First-principles data

We ran r²SCAN0 on monoclinic Ba$_3$SrCu$_2$Si$_4$O$_{14}$ [Cm] and found that its net magnetization is 0.1 μ_B/atom.
We ran r2SCAN on the (11$\bar{2}$0) surface plane of rhombohedral CuCrS$_2$ [R3m] (3.5 Å film) and found that its net magnetization is 0.8 μ_B/atom.
When the (10$\bar{1}$0) surface plane of trigonal Ag$_2$CrO$_2$ [P$\bar{3}$m1] (5.0 Å film) is calculated with PBEsol+U, the net magnetization is 0.5 μ_B/atom.
When the (100) surface of CaNi2O5 [Pmmn] (5.4 Å film) is calculated with PBEsol, the net magnetization is 0.2 μ_B/atom.